First-principles data

1. K3HgNp2O9 (P-3m1): r²SCAN magnetization M 0.0 μB/atom
2. ReO3F (P2/c): r2SCAN+rVV10 compression modulus 21 GPa